Cr2MoCo5 (Cmmm) | PBEsol | heat of formation 0.05 eV/atom
GaVO4 (C2/m) | HISS | calculated lowest direct band-gap energy E_dir 4.622 eV
NiMoSi (Pnma), (100) slab, thickness t = 11.9 Å | SOGGA | work function 4.81 eV
Sn4ZrS10, chlorine atom occupying a sulfur lattice site (ClS) (site 2 of 5) in a sheet, on 1 of 20 sublattice sites | PBEsol (remark: doubtful: the cell isn't fully relaxed) | work function 5.50 eV
Mg2CdO3 (Cc), neutral O vacancy (site 1 of 3), 36-atom cell, from the pure elements | SevenNet-l3i5 (machine-learned potential) | E_form 3.90 eV
Nb3WVC5 (R3m), neutral Nb-on-V antisite, 40-atom cell, from the pure elements | r2SCAN+SOC (remark: doubtful: it includes the strain energy of another functional's geometry) | E_form -0.54 eV
BiCu2AgF8 (I422), neutral vacancy on the fluorine sublattice (VF), supercell of 24 atoms | r2SCAN | average outward displacement of the defect's nearest neighbors -0.121 Å | maximum displacement of a host atom from its unrelaxed position 0.434 Å
RuB (Immm), (100) slab, thickness t = 5.8 Å | r2SCAN | mean NN distance 1.974 Å | distance between the top and bottom atomic planes of the slab 4.186 Å | min. internuclear distance 1.808 Å